DFT results

| formula | space group | case | theory | remark | result |
|---|---|---|---|---|---|
| Se10Sn4Ti | C2/m | 2D form, 1 ML | HSE06+D3 | - | mean distance to the closest neighbouring atom 2.653 Å; geometric thickness (center to center of the outermost atoms) 3.181 Å; length of lattice vector a 3.760 Å; b 32.74 Å |
| ordered In0.8Ga0.2Te | Immm | (001) surface plane, thickness t = 10.8 Å | DFT-HSE06 | doubtful: it includes the strain energy of another functional's geometry | surface formation energy 0.3 J/m^2 |
| RaTe | - | thin (110)-oriented layer, ca. 13 Å thick | DFT-PBEsol | - | ionization energy 3.8 eV |
| Ga4Ir2Sr3 | C2/m | (010) surface plane, thickness t = 6.7 Å | DFT-r2SCAN | - | density of states N(E) averaged over approximately E_F ± 0.2 eV 0.476 states/eV per atom |
| AlNi4 | Imma | (001) surface plane, thickness t = 11.9 Å | DFT-r2SCAN | doubtful | surface formation energy 2.3 J/m^2 |
| RuZr5 | C2/m | - | PBEsol+DMFT | - | largest screened d-shell local moment in the paramagnetic phase 0.063 μB; largest unscreened (instantaneous) d-shell local moment 1.484 μB; quasiparticle mass renormalization 1.015 |
| ordered In0.5Ga0.5S0.25Se0.75 | P1 | - | rVV10 | - | calculated electronic gap between occupied and empty levels 0.156 eV |
| Au4HfMn | P4/mmm | (101) surface plane, thickness t = 9.6 Å | DFT-r2SCAN | - | electron work function 4.8 eV |
| Ti6Pt7Al16 | Fm-3m | Ag substituting for Pt (site 1 of 2), 1 in 7 | MACE-MPA-0 (machine-learned potential) | - | energy of substitution 3.3 eV |
| ordered Mg0.25Cd0.75S0.25Te0.75 | R3m | (11-20) surface plane, thickness t = 11.2 Å | DFT-r2SCAN | - | surface formation energy 0.3 J/m^2 |
| ZnInNO | Pmc21 | - | GW (G0W0@r²SCAN) | - | calculated minimum direct energy gap 0.719 eV |
| Nb5Si3 | P63/mcm | point defect Pt_{Si}, 8.33% Pt doping | DFT-r2SCAN | - | density of states N(E) averaged over approximately E_F ± 0.4 eV 0.641 states/eV per atom |
| SrAl4O7 | C2/c | Te substituting for Al (site 1 of 2), 1 in 8 | DFT-PBEsol | - | energy of substitution 7.8 eV |
| InSSc3 | Pm-3m | neutral point defect H_{i}, vs. pure elements, 40 atoms/cell | DFT (LDA) | doubtful: it includes the strain energy of another functional's geometry | defect formation energy -0.3 eV |
| CoNi6Pt5 | Immm | - | EAM (force field) | - | K_0 208 GPa |
| BaPtTeO6 | P312 | (11-20) surface, 10.5 Å film | DFT-PBEsol | doubtful: the cells may differ in a second way, such as a distortion that only some of them made, so their differences needn't come from the stated change | surface formation energy 1.3 J/m^2 |